{"compound": "La2TeI2", "space_group": "R-3m", "method": "r2SCAN+rVV10", "modulus of rigidity [GPa]": 9, "Young's modulus [GPa]": 25}